First-principles data

Crystal & Case & Functional & Remark & Result \\
\hline
amorphous Si3N4 with 4.3 NH2 and 4.3 NH per nm² & reaction N-H* + SiH(NMe2)3 → N-SiH(NMe2)2* + HNMe2 (SiH(NMe2)3 = tris(dimethylamino)silane), 1.16 nm² cell, gas at 10 Pa & transition-state theory on r2SCAN+rVV10 & this method missed its lab check on sticking probabilities; its edge-sharing tetrahedra may be unusually reactive; one patch of a glass that a learned potential made; the adsorbed and transition states count from slightly different forms of the surface; the slab has a lower form & activation energy of the reaction from the adsorbed state, from the local Arrhenius slope at 250 °C 1.19 eV; log10 of the prefactor of the reaction from the adsorbed state in s⁻¹ at 250 °C 11.5; log k (base 10, k in s⁻¹) for the surface reaction from the adsorbed state at 250 °C 0.1 \\
model SiOCH: methylated a-SiO2, 2.8 Si-CH3 nm⁻², 1.4 OH nm⁻² & reaction O-H* + Si(nPr)(OMe)3 → O-Si(nPr)(OMe)2* + MeOH (Si(nPr)(OMe)3 = trimethoxy(propyl)silane), 1.45 nm² cell, gas at 10 Pa & transition-state theory on rev-vdW-DF2//r2SCAN+rVV10 & this method missed its lab check on sticking probabilities; one patch of a glass that a learned potential made; the saddle covers only part of the step; the slab may have a lower form & activation energy of the reaction from the adsorbed state, from the local Arrhenius slope at 250 °C 1.15 eV; log k (base 10, k in s⁻¹) for the surface reaction from the adsorbed state at 250 °C -0.4; log10(k_rev/s⁻¹) at 250 °C -1.2; log10 of the reaction probability per surface collision at 250 °C -12.1 \\
bare Ru(0001) & reaction CoCp(CO)2 → Co(C5H5)(CO)* + CO* (CoCp(CO)2 = dicarbonyl(cyclopentadienyl)cobalt) at a full inhibitor layer of aniline (bound by aniline → C6H6N* + ½ H2; 1.9 per nm²), less one molecule per cell,, 1.57 nm² cell, gas at 10 Pa & transition-state theory on optB88-vdW//r2SCAN+rVV10 & not checked against measurements; with estimated vibrations & activation energy of the reaction from the adsorbed state, from the local Arrhenius slope at 250 °C 0.30 eV; log k (base 10, k in s⁻¹) for the surface reaction from the adsorbed state at 250 °C 10.1; log10(k_rev/s⁻¹) at 250 °C 5.5; log10 of forward reaction events per site per second at 250 °C, disregarding the reverse reaction 4.2 \\